B2 HfRu(110) slab, 9.2 Å thick; PET-OMAD-S (machine-learned potential); surface energy σ 2.33 J m-2
PdAu (R-3m); PBE; volume 16.6 Å³/atom
Cu₂InGaO₄(10-10) slab (P-3m1), 10.9 Å thick; PBEsol; electron affinity 4.68 eV
Ti5Al2C3 (R-3m), neutral O interstitial, 40-atom cell; LDA; largest atomic shift in the host crystal 0.125 angstrom